crystalline V3TaC4–ZrO2 interface, interfacial oxygen 7 nm⁻²
functional: r2SCAN with HSE06 band edges
remark: a learned potential made the glass; doubtful
hole barrier: 3.855 eV